{"compound": "amorphous In-Ga-Zn oxide (In:Ga:Zn = 5:1:3)", "system": "metal atom (of those within 4 Å) whose 1s level changes most at an O vacancy (charge +2)", "method": "r²SCAN ΔSCF", "remark": "not checked against measurements; a learned potential made the glass; most sites include a lasting rearrangement of the glass", "1σ of the Zn 2p CLS (N = 6 sites with Zn as that atom) [eV]": 0.46}
{"compound": "amorphous Ga-Zn-O with Ga:Zn = 1:2", "system": "metal atom (of those within 4 Å) whose 1s level changes most at an O vacancy (charge +2)", "method": "r²SCAN ΔSCF", "remark": "not checked against measurements; a learned potential made the glass; some sites include a lasting rearrangement of the glass", "1σ of the Zn 2p CLS (N = 6 sites with Zn as that atom) [eV]": 0.30}
{"compound": "amorphous In-Zn-O with In:Zn = 1:5", "system": "metal with a share of the trapped electrons at an O vacancy holding one H (charge -1; with two electrons trapped on metals)", "method": "LAK ΔSCF on r²SCAN geometries", "remark": "not checked against measurements; a learned potential made the glass; most sites may ionize in a larger cell; most sites are probably less stable than at charge +1", "1σ of the Zn 2p CLS (N = 6 sites with Zn as that atom) [eV]": 0.36}
{"compound": "amorphous In-Zn-O with In:Zn = 1:3", "system": "nearest metal to an H on metal at an O vacancy holding one H (charge +1)", "method": "r²SCAN ΔSCF", "remark": "not checked against measurements; a learned potential made the glass; some sites aren't minima in HSE06; some sites include a lasting rearrangement of the glass", "1σ of the Zn 2p CLS (N = 12 sites with Zn as that atom) [eV]": 0.25}
{"compound": "amorphous multicomponent oxide with In, Ga and Zn cations in a mole ratio of 3:1:1", "system": "metal atom (of those within 4 Å) whose 1s level changes most at an O vacancy (charge +2)", "method": "r²SCAN ΔSCF", "remark": "not checked against measurements; a learned potential made the glass; some sites include a lasting rearrangement of the glass", "1σ of the Zn 2p CLS (N = 5 sites with Zn as that atom) [eV]": 0.23}
{"compound": "amorphous InGaZnO4 of low density (5.24 g/cm³)", "system": "metal atom (of those within 4 Å) whose 1s level changes most at an O vacancy (charge +2)", "method": "r²SCAN ΔSCF", "remark": "not checked against measurements; a learned potential made the glass; some sites aren't minima in HSE06; most sites include a lasting rearrangement of the glass", "1σ of the Zn 2p CLS (N = 20 sites with Zn as that atom) [eV]": 0.52}
{"compound": "amorphous Ga-Zn-O with Ga:Zn = 1:5", "system": "nearest metal to an H on metal at interstitial H (charge -1)", "method": "LAK ΔSCF on r²SCAN geometries", "remark": "not checked against measurements; a learned potential made the glass; some sites include a lasting rearrangement of the glass; most sites probably have a lower form", "1σ of the Zn 2p CLS (N = 7 sites with Zn as that atom) [eV]": 0.21}
{"compound": "amorphous In-Ga-Zn oxide (In:Ga:Zn = 5:1:6)", "system": "nearest metal to an H on metal at an O vacancy holding one H (charge -1; with two electrons trapped on metals)", "method": "HSE06 ΔSCF on r²SCAN geometries", "remark": "not checked against measurements; a learned potential made the glass; most sites may ionize in a larger cell; some sites include a lasting rearrangement of the glass; most sites are probably less stable than at charge +1", "1σ of the Zn 2p CLS (N = 4 sites with Zn as that atom) [eV]": 0.17}
{"compound": "amorphous multicomponent oxide with In, Ga and Zn cations in a mole ratio of 4:1:1", "system": "random atom, defect-free", "method": "LAK ΔSCF on r²SCAN geometries", "remark": "not checked against measurements; a learned potential made the glass", "1σ of the Zn 2p CLS (N = 8 sites) [eV]": 0.23, "mean Zn 2p binding energy of the 5 sites bound to 4 O minus that of all Zn atoms in the defect-free film [eV]": 0.02, "mean Zn 2p binding energy of the 3 sites bound to 5 O minus that of all Zn atoms in the defect-free film [eV]": -0.11}
{"compound": "amorphous In-Zn-O with In:Zn = 1:2", "system": "metal with a share of the trapped electrons at interstitial H (charge -1; with two electrons trapped on metals)", "method": "HSE06 ΔSCF on r²SCAN geometries", "remark": "not checked against measurements; a learned potential made the glass; most sites may ionize in a larger cell; most sites are probably less stable than at charge +1", "1σ of the Zn 2p CLS (N = 4 sites with Zn as that atom) [eV]": 0.28}
{"compound": "amorphous multicomponent oxide with In, Ga and Zn cations in a mole ratio of 3:1:2", "system": "nearest metal to an H on metal at an O vacancy holding one H (charge +1)", "method": "r²SCAN ΔSCF", "remark": "not checked against measurements; a learned potential made the glass; some sites include a lasting rearrangement of the glass", "1σ of the Zn 2p CLS (N = 8 sites with Zn as that atom) [eV]": 0.18}
{"compound": "amorphous In-Ga-Zn oxide (In:Ga:Zn = 2:1:2)", "system": "nearest metal to an H on metal at an O vacancy holding one H (charge +1)", "method": "HSE06 ΔSCF on r²SCAN geometries", "remark": "not checked against measurements; a learned potential made the glass; some sites include a lasting rearrangement of the glass", "1σ of the Zn 2p CLS (N = 4 sites with Zn as that atom) [eV]": 0.29}
{"compound": "amorphous multicomponent oxide with In, Ga and Zn cations in a mole ratio of 1:3:6", "system": "metal atom (of those within 4 Å) whose 1s level changes most at an O vacancy (charge +2)", "method": "LAK ΔSCF on r²SCAN geometries", "remark": "not checked against measurements; a learned potential made the glass; some sites aren't minima in HSE06; some sites include a lasting rearrangement of the glass", "1σ of the Zn 2p CLS (N = 12 sites with Zn as that atom) [eV]": 0.44}
{"compound": "amorphous multicomponent oxide with In, Ga and Zn cations in a mole ratio of 4:2:3", "system": "nearest metal to an H on metal at an O vacancy holding one H (charge -1; with two electrons trapped on metals)", "method": "r²SCAN ΔSCF", "remark": "not checked against measurements; a learned potential made the glass; most sites may ionize in a larger cell; most sites are probably less stable than at charge +1", "1σ of the Zn 2p CLS (N = 5 sites with Zn as that atom) [eV]": 0.20}
{"compound": "amorphous multicomponent oxide with In, Ga and Zn cations in a mole ratio of 1:1:4", "system": "metal atom (of those within 4 Å) whose 1s level changes most at interstitial H (charge +1)", "method": "HSE06 ΔSCF on r²SCAN geometries", "remark": "not checked against measurements; a learned potential made the glass; some sites include a lasting rearrangement of the glass", "1σ of the Zn 2p CLS (N = 8 sites with Zn as that atom) [eV]": 0.47}
{"compound": "amorphous In-Zn-O with In:Zn = 1:1", "system": "metal atom (of those within 4 Å) whose 1s level changes most at interstitial H (charge +1)", "method": "HSE06 ΔSCF on r²SCAN geometries", "remark": "not checked against measurements; a learned potential made the glass; some sites aren't minima in HSE06; some sites include a lasting rearrangement of the glass", "1σ of the Zn 2p CLS (N = 7 sites with Zn as that atom) [eV]": 0.31}